Mg2MnTe3 (Cc), (010) surface, ending in MgMnTe2 over Mg2Te2 by r2SCAN+rVV10 → local magnetic moment of the topmost Mn atoms 4.41 μB
Ti2V2Ru (I4/mmm), (103) surface, ending in V over Ti by DFT-r2SCAN → local magnetic moment of the topmost V atoms 1.98 μB
Fe2Y5Te2(010) slab (No. 63), outermost layer 2 Y, subsurface Fe by r2SCAN+rVV10 → local magnetic moment of the topmost Fe atoms 2.39 μB
inverse trirutile WV2O6(001) slab, outermost layer VO2, subsurface WO2 by r2SCAN+U → local magnetic moment of the topmost V atoms 1.33 μB
CoBaS2(001) slab (No. 2), outermost layer CoBaS2, subsurface CoBaS2, pattern: 1 of 2 that end so by DFT-r2SCAN → local magnetic moment of the topmost Co atoms 2.26 μB
EuSi2 (I41/amd), (112) surface, ending in Si over Eu by DFT-r2SCAN → local magnetic moment of the topmost Eu atoms 6.77 μB
Cr2Y2Si2C(001) slab (No. 12), outermost layer Si, subsurface Y by DFT-r2SCAN → local magnetic moment of the topmost Cr atoms 1.86 μB
C6H4Cl2CuN2S (P21/m), (001) surface, ending in 2 H over half a plane of C and C2H2 by r2SCAN+rVV10 → local magnetic moment of the topmost Cu atoms 0.61 μB
Mn2Na3SbO6(131) slab (No. 12), outermost layer O, subsurface Na3Mn2SbO4 by r2SCAN+U → local magnetic moment of the topmost Mn atoms 4.05 μB
AlGa4Fe(101) slab (No. 140), outermost layer a half-occupied layer of Ga2Al, subsurface Ga by DFT-r2SCAN → local magnetic moment of the topmost Fe atoms 2.25 μB
Ni9CuO10(120) slab (No. 2), outermost layer O, subsurface CuNi9O8 by r2SCAN+U → local magnetic moment of the topmost Ni atoms 1.65 μB, local magnetic moment of the topmost Cu atoms 0.62 μB
βII-lithium iron silicate(120) slab, outermost layer Li, subsurface FeO, a half-occupied layer of O and LiO by r2SCAN+U → local magnetic moment of the topmost Fe atoms 3.29 μB
crednerite (MnCuO2), (100) surface, outermost layer O, subsurface CuMn by r2SCAN+U → local magnetic moment of the topmost Mn atoms 3.30 μB
La3AlCrS7 (P21), (100) surface, ending in La over LaS2 by DFT-r2SCAN → local magnetic moment of the topmost Cr atoms 3.25 μB
CrScN2(10-11) slab (No. 166), outermost layer a half-occupied layer of Sc, subsurface N by DFT-r2SCAN → local magnetic moment of the topmost Cr atoms 2.15 μB
NiMg2SrF8(010) slab (No. 65), outermost layer F, subsurface F and SrMg2NiF4 by r2SCAN+U → local magnetic moment of the topmost Ni atoms 1.72 μB